Task: estimate the r2SCAN meta-GGA result for the neutral point defect Th_In in Th2Pd2In (P4/mbm, tetragonal) (30-atom cell).
Answer: mean outward shift of the defect site's first shell of neighbours 0.033 Å and largest shift of a host atom 0.213 Å

Task: estimate the PET-OMat-S (machine-learned potential) result for ordered Hf2TiSi1.5Ge0.5 (Amm2, orthorhombic).
Answer: transverse speed of sound in a polycrystal 3.030 km/s and elastic Debye temperature 386.2 K

Task: estimate the OFR2 result for KMgSbBr5Cl (P1, triclinic) (remark: doubtful).
Answer: hole mass (harmonic mean over directions) 3.543 m_e

Q: What does HSEsol give for the (110) surface of Rh2ZnGe (P4/mmm) (4.2 Å film)?
A: The work function is 4.83 eV.

Task: estimate the HSE06 hybrid DFT result for Mg2La3In4 (C2/m, monoclinic).
Answer: density of states within about 0.2 eV of the Fermi level 0.468 states/eV per atom

Q: What does r2SCAN+SOC give for Ti3Ta2NbRu6 (I4mm, tetragonal)?
A: The density of states within about 0.4 eV of the Fermi level is 1.024 states/eV per atom.

Task: estimate the DFT (PBEsol) result for TaVCuPtPd12 (Immm, orthorhombic).
Answer: formation energy -0.26 eV per atom

Q: What does DFT (PBEsol) give for a (110) slab of dicobalt carbide (Co2C) (Pnnm, orthorhombic) (9.1 Å film)?
A: The work function is 4.42 eV.